| crystal | case | functional | remark | result |
|---|---|---|---|---|
| amorphous phase of In-Ga-Zn-O with 1:3:6 cation stoichiometry | 84 O atoms, melt-quench model no. 5, without defects | HSE06 on r²SCAN geometries | such values missed their lab check; a learned potential made the glass | avg. ¹⁷O QCC magnitude (C_Q, all sites) 3.49 MHz; ⟨abs(C_Q)⟩ of ¹⁷O over the 32 sites with 3 metal–O bonds each 4.76 MHz; ⟨abs(C_Q)⟩ of ¹⁷O over the 51 sites with 4 metal–O bonds each 2.73 MHz |
| a-InZnO (In:Zn = 1:2) | 84 O atoms, melt-quench model no. 7, without defects | r2SCAN meta-GGA | such values missed their lab check; a learned potential made the glass | avg. ¹⁷O QCC magnitude (C_Q, all sites) 2.47 MHz; ⟨abs(C_Q)⟩ of ¹⁷O over the 7 sites with 3 metal–O bonds each 4.14 MHz; ⟨abs(C_Q)⟩ of ¹⁷O over the 70 sites with 4 metal–O bonds each 2.34 MHz; ⟨abs(C_Q)⟩ of ¹⁷O over the 7 sites with 5 metal–O bonds each 2.10 MHz |